Simulation summary

1. ScBa2As2 (No. 72): r²SCAN+rVV10 quadrupole coupling size (Sc) 18.1 MHz, highest NQR line (Sc) 3.83 MHz, field gradient Vzz (As) 5.49 ×10²¹ V/m², field gradient's asymmetry (As) 0.55, quadrupole coupling size (As) 41.3 MHz, highest NQR line (As) 21.6 MHz
2. Pd2MgY2 (No. 127): r2SCAN interband ε2 (0.5 eV) 78, interband ε2 (0.75 eV) 51, interband ε2 (1 eV) 45, interband ε2 (1.25 eV) 27, interband ε2 (1.5 eV) 18, interband ε2 (2 eV) 12
3. AlPtTa (No. 216): r2SCAN electron density of states mass 0.53 m_e, effective density of conduction states at 300 K 9.8e+18 per cm³, distance to the next conduction band 0.47 eV, hole mass 0.34 m_e, hole density of states mass 3.1 m_e, effective density of valence states at 300 K 1.4e+20 per cm³
4. TaSnNiO6 (No. 102): r²SCAN+U shifted to the HSE06 gap refractive index at 589 nm (across c) 2.64, refractive index at 589 nm (along c) 2.06
5. Sr3YTe4 (Cmmm): r²SCAN+rVV10 states at the Fermi level per eV per atom of its element (Sr 4d) 0.30, states at the Fermi level per eV per atom of its element (Y 4d) 1.18, states at the Fermi level per eV per atom of its element (Te 5s) 0.003, states at the Fermi level per eV per atom of its element (Te 5p) 0.041
6. Rb3TaPo2S2 (Fmm2): r²SCAN+rVV10 mean Bader charge (Rb) 0.80 e, mean Bader charge (Ta) 1.74 e, mean Bader charge (Po) -0.99 e, mean Bader charge (S) -1.08 e
7. SnK5Sb3 (No. 14): HSE06 theoretical band gap 1.15 eV
8. KAcN4H8 (No. 15): r2SCAN hole mass (at 2° from a) 2.7 m_e, hole mass (at 2° from the normal to the ab plane) 8.4 m_e, hole mass (along b) 16 m_e
9. Zn5Pd2 (No. 15): r2SCAN absorption of a small sphere in water (400 to 700 nm) 22 μm²/μm³, absorption of a small sphere in water (700 to 1350 nm) 2.7 μm²/μm³
10. Rh2Ba8O (No. 12): r²SCAN+rVV10 electrons per atom (filled shells, Ba 5p) 6.0, band centre from the Fermi level (filled shells, Ba 5p) -14.15 eV, electrons per atom (filled shells, Rh 4d) 9.1, band centre from the Fermi level (filled shells, Rh 4d) -1.98 eV, electrons per atom (filled shells, O 2p) 5.3, band centre from the Fermi level (filled shells, O 2p) -3.72 eV
11. TlPdTb (No. 189): r2SCAN shear modulus 29.9 GPa, Young's modulus 81.0 GPa, Poisson ratio 0.35, density 11.7 g/cm³, hydrostatic bulk modulus 92.0 GPa, universal anisotropy index 0.20
12. Ir2Ba2GeSi (No. 99): r²SCAN+rVV10 mean Bader charge (Ba) 1.00 e, mean Bader charge (Ir) -1.18 e, mean Bader charge (Ge) -0.21 e, mean Bader charge (Si) 0.59 e
13. C5H10N3O4P (No. 2): r²SCAN+rVV10 energy above hull 126 meV/atom, cohesive energy 4.63 eV/atom, density 1.69 g/cm³
14. ZnAu6Cu (No. 123): r2SCAN bulk modulus 152 GPa
15. InCu2RhSc4 (No. 166): r2SCAN width of hyperbolic range 0.00 eV, mean interband ε2 from 800 to 2500 nm 31
16. Li3Ca2IrO6 (C2/m): r2SCAN hole mass (at 5° from [10−1]) 12 m_e, hole mass (at 2° from [101]) 14 m_e, hole mass (along b) 15 m_e